Task: estimate the PBE result for Hf2S3O in P21 (+2.4% biaxial strain in the (001) plane).
Answer: first-shell O bond distance (max.) 2.128 Å and relative change in the (001) interplanar spacing -1.780 %

Q: What does PET-OMat-S (machine-learned potential) give for Mo2WZrN4 in P-3m1?
A: The E_form is -0.6 eV per atom.

Task: estimate the HSE06@PBE result for rock-salt BaO.
Answer: calculated min. direct gap 3.633 eV
In experiments on it, the smallest direct gap is 3.98 eV (NaCl type, single crystal, 2 K, direct gap at X point).

Q: What does PBEsol give for VMg4N4 in P-43m (-2.4% biaxial strain in the (001) plane)?
A: The N(E) within ~0.2 eV of EF is 0.312 states/eV per atom, the spin polarisation in the vicinity of the Fermi level is 98.52 %, the maximum site-projected spin moment is 0.944 μ_B, the strain-induced change in total energy is 12.80 meV atom⁻¹ and the mean in-plane stress (negative in compression) is -7.182 GPa.

Q: What does GFN1-xTB (tight binding) give for InAlAs2 in P-3m1 (at 3 GPa)?
A: The atomic volume is 20 Å3/atom.

Q: What does LDA give for AlSc2YN4 in P2/m?
A: The atomic volume is 11 Å3/atom.

Q: What does MACE-MPA-0 (machine-learned potential) give for AlGaP2 in P-4m2 (+0.5% biaxial strain in the (001) plane)?
A: The lowest zone-centre optic mode frequency (negative when imaginary) is 87.58 cm⁻¹.

Task: estimate the r2SCAN result for TiSiC2 in P3m1 (+1% biaxial strain in the (0001) plane).
Answer: calculated VBM–CBM gap 1.4 eV

Q: What does r2SCAN give for GaLi2PTe in P4/mmm?
A: The atomic volume is 20 Å3/atom.

Q: What does PBEsol give for LiCl in Pm-3m (remark: doubtful: it includes the strain energy of another functional's geometry)?
A: The relative energy (rocksalt phase = 0) is 270.3 meV atom⁻¹.

Task: estimate the r2SCAN result for orthorhombic NbBiO4 (+1.5% shear strain between [100] and [010]) (remark: doubtful).
Answer: me* 1.08 m_0

Task: estimate the GFN1-xTB (tight binding) result for Mo2SSe3 in P-3m1 (P-3m1 order with 5% unlike pairs) (remark: doubtful: it relaxed to a cell whose proportions differ from the given one's by over 8%).
Answer: atomic volume 20 Å3/atom

Task: estimate the PW91 result for a sheet of CdF2 (+1% biaxial strain in its plane).
Answer: calculated min. direct gap 3.905 eV

Q: What does r2SCAN give for MgZnO2 in P3m1?
A: The E_form is -2.2 eV per atom.

Q: What does PW91 give for Li4AsH in I4_1/a (-2.25% uniaxial strain along [001])?
A: The directional harmonic mean hole mass ⟨1/mh*⟩⁻¹ is 1.025 m_0.

Q: What does PBEsol give for Re2SSe2Te in P-3m1?
A: The N(E) within ~0.4 eV of EF is 0.716 states/eV per atom, the spin polarisation in the vicinity of the Fermi level is 7.21 % and the maximum site-projected spin moment is 0.285 μ_B.

Task: estimate the r2SCAN result for a sheet of BiHfCl (+2% biaxial strain in its plane).
Answer: N(E) within ~0.2 eV of EF 0.575 states/eV per atom and mean in-plane stress (σxx + σyy)/2 (negative in compression) 1.938 N/m

Task: estimate the PBEsol result for SiCO4 in P2 (-3.6% biaxial strain in the (010) plane, other dimensions held) (remark: doubtful).
Answer: directional harmonic mean hole mass ⟨1/mh*⟩⁻¹ 4.521 m_0 and strain-induced change in total energy 25.17 meV atom⁻¹

Q: What does r2SCAN give for Y4PO4I in C2/m?
A: The me* is 1.72 m_0.

Task: estimate the GFN1-xTB (tight binding) result for fluorite-type CoSi2 in Fm-3m (-1% biaxial strain in the (001) plane).
Answer: strain-induced change in total energy 1.390 meV atom⁻¹ and mean in-plane stress (negative in compression) -1.597 GPa

Q: What does PET-OMat-S+D3(BJ) (machine-learned potential) give for Na5H7Se4O18 in P-1 (+2.4% biaxial strain in the (010) plane, other dimensions held)?
A: The strain-induced change in total energy is 3.156 meV atom⁻¹ and the mean in-plane stress (negative in compression) is 1.609 GPa.

Task: estimate the PET-OMat-S (machine-learned potential) result for WHfO5 in Pmn2_1 (-1.2% uniaxial strain along [100]).
Answer: strain-induced change in total energy 1.687 meV atom⁻¹ and uniaxial normal stress (compression negative) -3.111 GPa

Q: What does rev-vdW-DF2 give for TlSbPF in R3m (+0.75% uniaxial strain along [1-100])?
A: The a is 3.884 Å, the lattice constant c is 21.94 Å, the density is 6.569 g/cm³, the avg. NN distance rNN is 2.608 Å, the distance from fluorine to the closest atom in its first coordination shell is 2.582 Å and the first-shell F bond distance (max.) is 2.586 Å.

Q: What does r2SCAN give for MoTiZr2N4 in I-4m2 (+1% biaxial strain in the (001) plane)?
A: The relative change in the (001) interplanar spacing is -0.417 %.